With DFT-r2SCAN, we obtain for orthorhombic RuOsB2 (ruthenium osmium boride) (Imm2) a V/N of 10.2 Å3/atom.